Calculated properties

When bulk AgAlS2 (chalcopyrite, I-42d) is measured, the band gap is 3.13 eV. Within PBEsol+D3(BJ), the chalcopyrite AgAlS2(110) surface [I-42d, tetragonal] (9.9 Å thin film) is found to have a calculated bandgap energy of 2.00 eV.
the ordered Ga0.25Al0.75P0.25As0.75(11-20) surface [R3m, rhombohedral] (10.0 Å thin film) was studied in HSE06, where its calculated bandgap energy equals 1.52 eV.
Within PBEsol, the Ba2TiNbS6(10-10) surface [P-3m1, trigonal] (17.5 Å thin film) is found to have a calculated bandgap energy of 0.00 eV.
Within PBE0, the ordered GaP0.5As0.25Sb0.25(11-20) surface [R3m, rhombohedral] (10.2 Å thin film) is found to have a calculated bandgap energy of 1.90 eV.